DFT results

With band alignment (HSE06, as a correction to r2SCAN), we obtain for a (1$\bar{1}$0) slab of thulium hafnate (Tm$_{2}$Hf$_{2}$O$_{7}$) (P1) (remark: a learned potential puts a cut that couldn't be used 0.25 J/m² lower; 4f levels left out) a HSE06 conduction band offset relative to InP of 3.68 eV, a HSE06 valence band offset (hole barrier) from InP of 0.99 eV and a lower of the electron and hole barriers from InP (HSE06, most stable facet) of 0.99 eV.
Calculations on a (001) slab of Bi$_{6}$CdO$_{4}$(PO$_{4}$)$_{4}$ (P$\bar{1}$) (against: InP) with band alignment (HSE06, as a correction to r2SCAN) (remark: about 1.3 eV less on a face of like energy) yield a HSE06 conduction band offset relative to InP of 2.53 eV.
With band alignment (HSE06, as a correction to r2SCAN), we obtain for a (001) slab of scheelite lanthanum niobate (against: InP) a HSE06 conduction band offset relative to InP of 1.92 eV, a HSE06 valence band offset (hole barrier) from InP of 2.50 eV and a lower of the electron and hole barriers from InP (HSE06, most stable facet) of 1.92 eV.